Si(111) surface whose outermost atoms are each bonded to one terminal H, ordered monolayer of the alkene C20H40 (Si-H* + R-CH=CH2 → Si-CH2CH2R*, R = octadecyl), 2-molecule cell, 5.21 molecules/nm² by rev-vdW-DF2 (remark: not checked against measurements) -> reaction energy per molecule (from the uncoated surface and the gas, negative if favourable) -1.99 eV, reaction energy per area (from the uncoated surface and the gas, negative if favourable) -10.4 eV/nm²
clean (0001) facet of α-phase Al2O3, ordered monolayer of the sulfonic acid C18H38O3S (R-SO3H → RSO3* + H*, R = octadecyl, H* on a surface anion), 1-molecule cell, 2.56 molecules/nm² by optB88-vdW on rev-vdW-DF2 geometries (remark: not checked against measurements) -> reaction energy per molecule (from the uncoated surface and the gas, negative if favourable) -5.02 eV
adsorbate-free Ag(111) surface, ordered monolayer of the thiol C12H10S (R-SH → RS* + ½ H2, R = biphenyl-4-yl), 1-molecule cell, 3.47 molecules/nm² by rev-vdW-DF2 (remark: not checked against measurements; without the metal adatoms that real thiolates bind) -> reaction energy per molecule (from the uncoated surface and the gas, negative if favourable) -1.40 eV, reaction energy per area (from the uncoated surface and the gas, negative if favourable) -4.9 eV/nm²
bare monoclinic HfO2(-111), ordered monolayer of the thiol C8H18S (R-SH → RS* + H*, R = octyl, H* on a surface anion), 4.58 molecules per nm², 2 per cell by rev-vdW-DF2 (remark: not checked against measurements; protons moved, so the layer isn't quite the equation's product) -> reaction energy per molecule (from the uncoated surface and the gas, negative if favourable) -1.73 eV, reaction energy per area (from the uncoated surface and the gas, negative if favourable) -7.9 eV/nm²
hydroxylated α-quartz SiO2(0001) (9.7 geminal silanols/nm²), ordered monolayer of the silanetriol C2H8O3Si (O-H* + R-Si(OH)3 → O-Si(OH)2R* + H2O, R = ethyl), 2-molecule cell, 3.25 molecules/nm² by r2SCAN+rVV10 on rev-vdW-DF2 geometries (remark: not checked against measurements; the silanes aren't cross-linked) -> reaction energy per molecule (from the uncoated surface and the gas, negative if favourable) -0.66 eV
adsorbate-free Mo(110) surface, ordered monolayer of the carboxylic acid C13H26O2 (R-COOH → RCOO* + ½ H2, R = dodecyl), 1-molecule cell, 4.77 molecules/nm² by r2SCAN+rVV10 on rev-vdW-DF2 geometries (remark: not checked against measurements; a carboxylate has bent over, and binds through its carbon too) -> reaction energy per molecule (from the uncoated surface and the gas, negative if favourable) -3.42 eV
adsorbate-free Ru(0001) surface, ordered monolayer of the amine C12H27N (R-NH2 → RNH2*, R = dodecyl), 2-molecule cell, 4.54 molecules/nm² by r2SCAN+rVV10 on rev-vdW-DF2 geometries (remark: not checked against measurements) -> reaction energy per molecule (from the uncoated surface and the gas, negative if favourable) -2.12 eV, work function of the uncoated surface 5.16 eV
bare Cu(100), ordered monolayer of the phosphonic acid C18H39O3P (R-PO(OH)2 → RPO3* + H2, R = octadecyl), 4.51 molecules per nm², 2 per cell by BEEF-vdW on rev-vdW-DF2 geometries (remark: not checked against measurements) -> reaction energy per molecule (from the uncoated surface and the gas, negative if favourable) -1.71 eV, work function of the uncoated surface 4.73 eV
clean (111) facet of Cu2O, ordered monolayer of the phosphonic acid C12H11O3P (R-PO(OH)2 → RPO3H* + H*, R = biphenyl-4-yl, H* on a surface anion), 1-molecule cell, 3.23 molecules/nm² by optB88-vdW on rev-vdW-DF2 geometries (remark: not checked against measurements; a non-stoichiometric surface may be more stable; includes a rearrangement of the surface) -> reaction energy per molecule (from the uncoated surface and the gas, negative if favourable) -3.26 eV
adsorbate-free Co(0001) surface, ordered monolayer of the amine C8H19N (R-NH2 → RNH2*, R = octyl), 1-molecule cell, 4.76 molecules/nm² by r2SCAN+rVV10 on rev-vdW-DF2 geometries (remark: not checked against measurements) -> reaction energy per molecule (from the uncoated surface and the gas, negative if favourable) -1.39 eV, work function of the uncoated surface 5.11 eV
bare TiN(100), ordered monolayer of the carboxylic acid C3H6O2 (R-COOH → RCOO* + ½ H2, R = ethyl), 3.2 molecules per nm², 2 per cell by r2SCAN+rVV10 on rev-vdW-DF2 geometries (remark: not checked against measurements) -> reaction energy per molecule (from the uncoated surface and the gas, negative if favourable) -2.61 eV, work function of the uncoated surface 2.79 eV
unmodified WO3(001) in the monoclinic phase, ordered monolayer of the phosphonic acid C6H7O3P (R-PO(OH)2 → RPO3H* + H*, R = phenyl, H* on a surface anion), 2-molecule cell, 3.69 molecules/nm² by r2SCAN+rVV10 on rev-vdW-DF2 geometries (remark: not checked against measurements; protons moved, so the layer isn't quite the equation's product) -> reaction energy per molecule (from the uncoated surface and the gas, negative if favourable) -2.38 eV
adsorbate-free W(110) surface, ordered monolayer of the thiol C12H10S (R-SH → RS* + ½ H2, R = biphenyl-4-yl), 1-molecule cell, 3.54 molecules/nm² by optB88-vdW on rev-vdW-DF2 geometries (remark: not checked against measurements) -> reaction energy per molecule (from the uncoated surface and the gas, negative if favourable) -3.34 eV
bare (101)-oriented anatase TiO2 substrate, ordered monolayer of the thiol C12H23F3S (R-SH → RS* + H*, R = 12,12,12-trifluorododecyl, H* on a surface anion), 2-molecule cell, 3.45 molecules/nm² by rev-vdW-DF2 (remark: not checked against measurements; protons moved, so the layer isn't quite the equation's product) -> reaction energy per molecule (from the uncoated surface and the gas, negative if favourable) -1.71 eV, reaction energy per area (from the uncoated surface and the gas, negative if favourable) -5.9 eV/nm²
bare monoclinic ZrO2(-111), ordered monolayer of the amine C12H27N (R-NH2 → RNH2*, R = dodecyl), 4.51 molecules per nm², 2 per cell by BEEF-vdW on rev-vdW-DF2 geometries (remark: not checked against measurements) -> reaction energy per molecule (from the uncoated surface and the gas, negative if favourable) -1.26 eV
adsorbate-free Au(111) surface, ordered monolayer of the phosphonic acid C6H7O3P (R-PO(OH)2 → RPO3H* + ½ H2, R = phenyl), 2-molecule cell, 4.58 molecules/nm² by rev-vdW-DF2 (remark: not checked against measurements; without the herringbone reconstruction) -> reaction energy per molecule (from the uncoated surface and the gas, negative if favourable) -0.87 eV, reaction energy per area (from the uncoated surface and the gas, negative if favourable) -4.0 eV/nm², work function of the uncoated surface 5.48 eV